Simulation summary

We ran r2SCAN+U on Sr3Cu2Mo4O16 (P1, #1) and found that its density is 4.79 g/cm³ and its energy above competing phases is 62 meV/atom.

When InAlAs2 (R3m, #160) is calculated with r2SCAN+rVV10, the net moment is 0.00 μB per atom.

When NaSb4I12Br7Cl24 (P1) is calculated with rev-vdW-DF2, the density is 3.60 g/cm³ and the energy above competing phases is 36 meV/atom.

When CaTh4(AsO4)6 (P1, #1) is calculated with a fit to the RPA's screening (on r2SCAN's bands), the inverse range of the screening is 1.33 Å⁻¹.

When Ni3Sn (Pmmn, #59) is calculated with r2SCAN, the net moment is 0.00 μB per atom.

We ran r2SCAN on Eu4Hf13N21 (C2/m) (remark: the magnetic order is undecided) and found that its largest atomic moment is 6.21 μB, its magnetisation is 0.60 T, its size of the spin polarisation at Fermi level is 96 % and its lead of parallel spins over the best other order is 0.0 meV per magnetic atom.

We ran r2SCAN on the neutral point defect V_N in La2WMoN6 (Pc, #7) and found that its change of the net moment by a vacancy is 0.83 μB.

We ran r2SCAN on a (0001)-oriented Ga11Al12Ge2As23 surface (P3m1, #156) (remark: may be polar) and found that its surface energy is 0.99 J/m².

We ran DD-RSH-CAM with spin-orbit coupling on MgRuS2 (P-3m1, #164) and found that its computed excess of the least direct gap over the band gap by DD-RSH-CAM is 0.07 eV.

We ran r2SCAN+rVV10 on GdAg12Cd5GaSn5Te12Se12 (P1, #1) and found that its volume is 29.7 Å³ per atom.

When HfTi3O8 (P2/c, #13) is calculated with HSE06, the net moment is 0.00 μB per atom.

When BaMg3ZnTe5 (P213) is calculated with r2SCAN+rVV10, the energy of formation is -1.08 eV per atom.

When HgGe20Sb3I3 (Pm-3n) is calculated with r2SCAN+rVV10, the volume is 23.6 Å³ per atom.

We ran r2SCAN on Cs2TeBrClF4 (P21/c) and found that its depth of the self-trapped hole's level is 2.26 eV and its hole self-trapping energy is 0.93 eV.

We ran r2SCAN+rVV10 on 1T-tantalum carbosulfide and found that its computed band gap is 0.00 eV.

When AlGe2AsO8 (C2/c) is calculated with r2SCAN+rVV10, the electrons' distance to the next band at their edge is 2.23 eV, the holes' least distance to the next band, among the states near their edge is 0.09 eV, the hole mass in the lightest direction is 0.85 mₑ, the hole mass in the heaviest direction is 14.43 mₑ, the distance from the holes' edge to the other spin's is 0.00 eV and the holes' distance to the next band at their edge is 0.22 eV.